Simulation summary

AlZn (space group No. 51); SevenNet-0 (machine-learned potential); alloy formation energy referenced to the P63/mmc phases of aluminum and zinc: 25.31 meV atom⁻¹